Computed values

MACE-MPA-0 (machine-learned potential) run on In3AlSbP3 (Pmm2, no. 25) (remark: without LO-TO splitting) finished: top optical phonon = 379 cm⁻¹